Calculated properties

We ran r2SCAN on tetragonal Pb4GeS5 (I4, #79) (-0.8% biaxial strain in the (001) plane) and found that its a-axis lattice constant is 9.218 angstrom, its c lattice constant is 5.965 angstrom, its D_calc is 6.957 g/cc, its mean nearest-neighbour (NN) spacing is 2.762 angstrom, its min. Pb–1NN distance is 2.910 angstrom and its maximum first-shell bond length around lead is 3.049 angstrom.
When TaNb2MoW12 (Fmmm) is calculated with r2SCAN, the a-axis lattice constant is 6.370 angstrom, the cell length b is 9.042 angstrom, the c lattice constant is 18.01 angstrom, the D_calc is 17.09 g/cc, the mean nearest-neighbour (NN) spacing is 2.742 angstrom and the min. Ta–1NN distance is 2.765 angstrom.
When Ti3Pd2PtIn3 (P-62m) (+2.4% uniaxial strain along [0001]) is calculated with r2SCAN, the a-axis lattice constant is 7.578 angstrom, the c lattice constant is 3.211 angstrom, the D_calc is 9.315 g/cc, the mean nearest-neighbour (NN) spacing is 2.758 angstrom, the min. Pd–1NN distance is 2.705 angstrom and the maximum first-shell bond length around palladium is 3.211 angstrom.
We ran HSE06 on In2Ga3P5 (Cm) (+2.4% uniaxial strain along [010]) and found that its a-axis lattice constant is 13.15 angstrom, its cell length b is 4.069 angstrom, its c lattice constant is 9.733 angstrom, its D_calc is 4.360 g/cc, its mean nearest-neighbour (NN) spacing is 2.406 angstrom and its min. P–1NN distance is 2.359 angstrom.
When trigonal YHBrI (P-3m1, #164) is calculated with r2SCAN+D3(BJ), the a-axis lattice constant is 3.905 angstrom, the c lattice constant is 14.74 angstrom, the D_calc is 5.063 g/cc and the mean nearest-neighbour (NN) spacing is 2.631 angstrom.
When monoclinic Hf3TaS2Te5Se (Pm, #6) (+3% biaxial strain in the (010) plane) is calculated with r2SCAN+D3(BJ), the a-axis lattice constant is 9.400 angstrom, the cell length b is 3.728 angstrom, the c lattice constant is 9.834 angstrom, the D_calc is 7.216 g/cc, the mean nearest-neighbour (NN) spacing is 2.677 angstrom and the min. Ta–1NN distance is 2.590 angstrom.
When Nb2Co3Al (P4/mmm) (+1.5% biaxial strain in the (110) plane) is calculated with r2SCAN, the a-axis lattice constant is 2.774 angstrom, the c lattice constant is 10.25 angstrom, the D_calc is 8.206 g/cc, the mean nearest-neighbour (NN) spacing is 2.542 angstrom, the min. Al–1NN distance is 2.431 angstrom and the maximum first-shell bond length around aluminum is 2.482 angstrom.
When monoclinic YLuH2O2S2 (Pm, #6) (+1.2% biaxial strain in the (001) plane) is calculated with r2SCAN, the a-axis lattice constant is 5.472 angstrom, the cell length b is 3.924 angstrom, the c lattice constant is 6.242 angstrom, the D_calc is 4.918 g/cc, the mean nearest-neighbour (NN) spacing is 1.742 angstrom and the min. O–1NN distance is 0.973 angstrom.
When trigonal Hf2TiW3C2 (P3m1, #156) (+2.25% biaxial strain in the (0001) plane) is calculated with r2SCAN, the a-axis lattice constant is 3.118 angstrom, the c lattice constant is 14.57 angstrom, the D_calc is 13.27 g/cc, the mean nearest-neighbour (NN) spacing is 2.369 angstrom, the min. W–1NN distance is 2.141 angstrom and the maximum first-shell bond length around tungsten is 2.153 angstrom.
We ran HSE06+D3 on trigonal Hf2ZrSn2Se10 (P-3m1, #164) (-2% biaxial strain in the (0001) plane) and found that its a-axis lattice constant is 3.699 angstrom, its c lattice constant is 32.04 angstrom, its D_calc is 6.453 g/cc, its mean nearest-neighbour (NN) spacing is 2.662 angstrom, its min. Hf–1NN distance is 2.652 angstrom and its maximum first-shell bond length around hafnium is 2.652 angstrom.
When orthorhombic SrIrNi (Imma, #74) (-1.6% uniaxial strain along [100]) is calculated with r2SCAN, the a-axis lattice constant is 5.163 angstrom, the cell length b is 5.402 angstrom, the c lattice constant is 7.635 angstrom, the D_calc is 10.56 g/cc, the mean nearest-neighbour (NN) spacing is 2.771 angstrom and the min. Ni–1NN distance is 2.671 angstrom.
We ran r2SCAN on CaC2-type yttrium dicarbide (+1% uniaxial strain along [110]) and found that its a-axis lattice constant is 3.690 angstrom, its c lattice constant is 6.183 angstrom, its D_calc is 4.456 g/cc, its mean nearest-neighbour (NN) spacing is 1.677 angstrom, its min. Y–1NN distance is 2.445 angstrom and its maximum first-shell bond length around yttrium is 2.704 angstrom. In the lab, unstrained YC2 (CaC2 type, I4/mmm) shows a = 3.664, c = 6.169 Å (297 K, neutron diffraction). In the lab, unstrained YC2 (tetragonal, I4/mmm) shows a density of 4.53 g/cm³ (theoretical).